[PBEsol + SOC] CrB-type HfAl: resistivity at 300 K = 29 μΩ cm
[r2SCAN] β-Sn (I41/amd): resistivity at 300 K = 11 μΩ cm [measured: resistivity = 11.4 μΩ cm (293 K)]
[r2SCAN] Mg-Zr-Pd compound Mg2Zr3Pd3 (P6_3/mcm, no. 193): resistivity at 300 K = 120 μΩ cm
[r2SCAN] FeB-type thorium monosilicide: resistivity at 300 K = 61 μΩ cm
[PBEsol] L12 Ni3Cu: resistivity at 300 K = 2 μΩ cm
[r2SCAN] BaPd2P2 (barium palladium phosphide) (P4/mmm, no. 123): resistivity at 300 K = 17 μΩ cm
[r2SCAN] ScPdGe (scandium palladium germanide) (P-62m, no. 189): resistivity at 300 K = 49 μΩ cm